When Ca3NbO6 (R-3) is calculated with r2SCAN, the calculated band gap is 0.00 eV.

When NiCoSnO₅ (P-1) is calculated with r2SCAN+U+rVV10, the calculated band gap is 0.19 eV.

We ran HSE06 on LiInAlSi₂N₅ (P2₁) and found that its calculated band gap is 4.10 eV.

When Bi₃InTe₆ (C2/m) is calculated with r2SCAN+rVV10, the calculated band gap is 0.53 eV.

We ran r2SCAN on TmMnC (P4₂/mmc) (remark: 4f levels left out) and found that its calculated band gap is 0.00 eV.

We ran HSE06 on aluminum orthophosphate (P4₂/mmc) and found that its calculated band gap is 4.98 eV. Measurements on AlPO4 (phase not stated) find an optical gap of 8.1 eV.

When RbInGeCl₆ (Pc) is calculated with r2SCAN, the calculated band gap is 2.94 eV.

When Sr₂ZrReO₆ (I4/m) is calculated with HSE06, the calculated band gap is 1.86 eV.